DFT results

## intermetallic LaPtIn₃ in I4mm, no. 107
r²SCAN results
remark: without LO-TO splitting
highest phonon wavenumber at q = 0 (without LO–TO splitting): 188 1/cm

## chalcopyrite CuAlS2 in I-42d, +2% uniaxial strain along [001]
PBEsol+D3(BJ)+U results
energy difference ΔE with respect to the unstrained lattice: 1.238 meV atom⁻¹
axial stress under uniaxial loading (tensile positive): 1.181 GPa